First-principles data

W2Mo (Fmmm)
functional: r2SCAN
colour CIELAB (L*): 80
colour CIELAB (a*): -1
colour CIELAB (b*): 2
colour CIELAB (C*): 3